| Crystal | Symmetry | Functional | Remark | Result |
|---|---|---|---|---|
| orthorhombic CeBS$_{3}$ | #33 | HSE06 | - | theoretical least direct gap 3.34 eV |
| triclinic MgGaAlTe$_{2}$Se$_{2}$ | #1 | r2SCAN+rVV10 | - | elastic constant (C11) 50.8 GPa; elastic constant (C12) 22.9 GPa; elastic constant (C13) 31.4 GPa; elastic constant (C22) 51.3 GPa; elastic constant (C23) 30.4 GPa; elastic constant (C33) 51.1 GPa |
| triclinic Ra$_{2}$Cu$_{2}$VF$_{12}$ | #2 | r2SCAN+U | - | electrons per atom (filled shells, Cu 3d) 9.1; band centre from the valence band top (filled shells, Cu 3d) -3.06 eV; electrons per atom (filled shells, V 3d) 2.7; band centre from the valence band top (filled shells, V 3d) -4.06 eV; electrons per atom (filled shells, F 2p) 5.7; band centre from the valence band top (filled shells, F 2p) -3.45 eV |
| monoclinic Gd(IO$_{3}$)$_{3}$ | #14 | HSE06 | - | theoretical band gap 4.99 eV |
| tetragonal EuCoSiN | #129 | r2SCAN | - | volume 14.3 Å³/atom |
| orthorhombic La$_{3}$InSe$_{6}$ | #36 | r2SCAN+rVV10 | - | elastic constant (C11) 94.0 GPa; elastic constant (C12) 32.2 GPa; elastic constant (C13) 36.9 GPa; elastic constant (C22) 78.9 GPa; elastic constant (C23) 31.0 GPa; elastic constant (C33) 96.1 GPa |
| trigonal Fr$_{3}$H$_{2}$Br | #164 | r2SCAN+rVV10 | - | electron effective mass 0.44 m_e |
| monoclinic Sc$_{8}$Ag$_{2}$Sn | #12 | r2SCAN | - | states at the Fermi level per eV per atom of its element (Sc 3d) 0.69; states at the Fermi level per eV per atom of its element (Ag 4d) 0.046; states at the Fermi level per eV per atom of its element (Sn 5s) 0.011; states at the Fermi level per eV per atom of its element (Sn 5p) 0.15 |
| Nd3S2Cl5 | P21/c | HSE06 | 4f levels left out | theoretical band gap 4.19 eV |
| tetragonal MgNbCo$_{2}$ | #123 | r2SCAN | - | plasma frequency 3.30 eV; rms Fermi velocity 3.79 ×10⁵ m/s; resistivity times mean free path 18.2 ×10⁻¹⁶ Ω m²; lowest plasma frequency 1.94 eV; highest plasma frequency 3.80 eV; resistivity times mean free path along best axis 13.7 ×10⁻¹⁶ Ω m² |
| monoclinic AlC$_{4}$N$_{2}$H$_{4}$Br$_{3}$ | #15 | r2SCAN+rVV10 | - | gap slope with pressure -81.8 meV/GPa; theoretical gap slope with log volume 1.14 eV; theoretical least direct gap slope with log volume 1.10 eV; hydrostatic bulk modulus 13.9 GPa |
| monoclinic Na$_{9}$U$_{3}$Si$_{4}$O$_{20}$F$_{2}$ | #10 | r2SCAN+U | - | elastic constant (C44) 25.3 GPa; elastic constant (C55) 30.9 GPa; elastic constant (C66) 38.7 GPa; elastic constant (C15) -2.6 GPa; elastic constant (C25) 1.5 GPa; elastic constant (C35) -0.4 GPa |